Calculated properties

harmonic transition-state theory on r²SCAN+rVV10//rev-vdW-DF2 run on decomposition of surface-bound Ir(CH₂CHCH₂)₃ to surface-bound Ir(CH₂CHCH₂)₂(CH₂CHCH) and H on Ir(111) with 3.1 coadsorbed CH₂CHCH₂ per nm², slab area 1.61 × 10⁻¹⁴ cm² per cell (remark: the same calculation in rev-vdW-DF2 missed its lab check on clean surfaces' barriers; the barrier may be far too high, as the path may not begin at the reactant's lowest pose; may be too fast, as any rise to the separated fragments isn't counted) finished: log₁₀ of the forward rate constant k_f (s⁻¹) at 200 °C = 8.1, log₁₀ of the forward rate constant k_f (s⁻¹) at 300 °C = 9.0, log₁₀ of the forward rate constant k_f (s⁻¹) at 400 °C = 9.6
PBEsol on r²SCAN+rVV10 geometries run on unsupported (110) nanosheet of 10 cation layers taken from cubic rock-salt ZnO (Fm-3m), 2×2 supercell, 5 H₂O adsorbed on each surface per 51 Å² cell (remark: not checked against measurements; some molecules are loosely bound and turn easily; sensitive to the arrangement of H) finished: absolute electrostatic potential energy difference between the vacuum regions on either side of the slab = 0.01 eV
transition-state theory with Eckart tunneling on CCSD(T)//ωB97X-D3(BJ) run on ReF₅ + CH₃F abstraction channel of the gas-phase ReF₆ + CH₃ reaction (remark: not checked against measurements; a large T1 diagnostic; strong spin-orbit coupling is left out; its basis overbinds saddles with such heavy atoms, so the barrier is probably too low) finished: log₁₀ of the second-order rate constant (cm³ molecule⁻¹ s⁻¹) in the infinite-pressure limit at 100 °C = -17.1, log₁₀ of the second-order rate constant (cm³ molecule⁻¹ s⁻¹) in the infinite-pressure limit at 200 °C = -16.0, log₁₀ of the second-order rate constant (cm³ molecule⁻¹ s⁻¹) in the infinite-pressure limit at 300 °C = -15.3, log₁₀ of the second-order rate constant (cm³ molecule⁻¹ s⁻¹) in the infinite-pressure limit at 400 °C = -14.7
PBEsol on HSE06 geometries run on rutile tin dioxide (space group No. 136), pair made of gallium incorporated on the tin sublattice and gallium incorporated on the tin sublattice (GaSn–GaSn), charge -1, spin 1/2, about Cs symmetry, nucleus: Ga with 6 O at 1.92 to 2.17 Å, part of the defect, 2.17 Å from the atom with the most spin (remark: the isotropic part lacks core polarization) finished: gallium-69 contact hyperfine constant = -41.6 MHz, axial hyperfine coupling constant b of ⁶⁹Ga (with A∥ = a + 2b) = -0.41 MHz
LDA on r²SCAN+rVV10 geometries run on a free-standing (010) film of 6 cation layers cut from polar orthorhombic (Pca21) ZrO2, polar axis c, 2×1 cell, bare, doped with 1 Sr for Zr and 1 O vacancy per 54 Å² cell, dopants in the second cation layer (remark: the same calculation in r2SCAN+rVV10 missed its lab check; includes a rearrangement of a face with the dopants in the middle) finished: E_seg relative to the middle of the film (negative means favorable) = 0.410 eV per Sr
transition-state theory on HSE06//r²SCAN+rVV10 with r²SCAN+rVV10's prefactor run on a single Cr adatom on monolayer 1T-SnS2 (remark: the same calculation in r2SCAN+rVV10 missed its lab check on barriers) finished: jump rate per path along the easiest diffusion direction at 25 °C = 5.2e-07 s⁻¹, jump rate per path along the easiest diffusion direction at 100 °C = 0.0041 s⁻¹, jump rate per path along the easiest diffusion direction at 250 °C = 110 s⁻¹, jump rate per path along the easiest diffusion direction at 400 °C = 33000 s⁻¹
HSE06 ΔSCF on r²SCAN geometries run on h-BN (space group P63/mmc), Al on B's site next to B on N's site, at the measured lattice, charge -2, atom: Al with 2 N at 1.77 Å and 1 B at 1.88 Å, part of the defect (remark: such values missed their lab check, which had only other elements) finished: Al 2p binding energy minus that of aluminum substituting for boron in charge state 0 = -2.54 eV
HISS run on V_O carrying 2 extra H atoms near the SiO₂ interface with the polar faces of GaN, a-SiO₂/GaN(0001̄) N-face, interface 2, 1.4 Å into the a-SiO₂ (remark: one site in one model; not checked against measurements) finished: total energy gain from adding 2 free H atoms, charge state +1 throughout = 5.44 eV, total energy gain from adding 2 free H atoms, charge state 0 throughout = 4.78 eV, binding energy vs. 2 free H atoms (bound if > 0), Fermi energy at the conduction-band minimum of GaN = 4.78 eV
PBEsol run on gold diffusion along the CSL heterointerface of Ir(111) and O-terminated low-quartz SiO₂(0001), coincidence-site match of 13:4 surface cells, θ = 13.9°, SiO₂ strain -0.4%, -0.4% (remark: the same calculation in r2SCAN missed its lab check; an idealized interface) finished: segregation energy referenced to the solute's lowest-energy site in bulk Ir (negative values favor segregation) = -1.49 eV
r²SCAN run on CuAu-type In₀.₅Ga₀.₅As, pair made of beryllium incorporated on the gallium sublattice and an arsenic monovacancy (BeGa–VAs), alternating In and Ga (001) planes (real alloy largely random), charge state +2 (remark: such values missed their lab check, which had only other elements; one k-point can split like atoms by about 0.3 eV) finished: In 3d binding-energy shift from the defect-free crystal in the initial-state approximation (average of 2 atoms 3.9 Å from the defect center) = 1.06 eV, initial-state Ga 2p core-level binding energy shift relative to the pristine crystal for an atom 4.0 Å from the defect center = 0.88 eV, Ga 2p binding-energy shift from the defect-free crystal in the initial-state approximation (average of 2 atoms 4.2 Å from the defect center) = 0.39 eV, In 3d binding-energy shift from the defect-free crystal in the initial-state approximation (average of 2 atoms 4.9 Å from the defect center) = 0.26 eV, initial-state Ga 2p core-level binding energy shift relative to the pristine crystal for an atom 5.0 Å from the defect center = 0.18 eV
RPBE on rescaled r²SCAN geometries run on copper (space group No. 225), Mg-P complex formed by replacing two Cu atoms with one Mg and one P, supercell of 108 sites, pair distance 4.40 Å, ideal sites 4.37 Å apart, 2 shared host neighbours (remark: the same calculation in r2SCAN missed its lab check on indium's pairs in Cu and Ag) finished: binding energy E_b (positive values indicate an attractive interaction) = 0.011 eV
RPBE ΔSCF on r²SCAN+rVV10 geometries run on (0001) face of ruthenium with 25% of its hcp hollows filled by oxygen in a 2×2 superstructure, surface Ru atom (bonded to 9 Ru, and to O and C of the adsorbate; 1.2 Å below the adsorbate-free surface's top heavy atom; one of 3 alike) beside intact adsorbed Cr(CO)6, adsorbed at an areal density of 0.99/nm² (remark: its lab check passed, but had no case like this; at best metastable, as a reacted form is lower) finished: Ru 3d5/2 binding energy (referenced to the Fermi level, calibrated to one measured line) = 279.85 eV, Ru 3d5/2 CLS relative to the substrate component = -0.14 eV